Calculated properties

Q: What does r²SCAN+U give for orthorhombic RbFePdF$_{6}$ (Pnma)?
A: The maximum local magnetic moment is 4.06 μB, the volume magnetization μ$_{0M}$ is 0.25 T and the magnetic energy difference ΔE = E$_{other}$ − E$_{FM}$ (lowest-energy other order) is -51 meV per magnetic atom.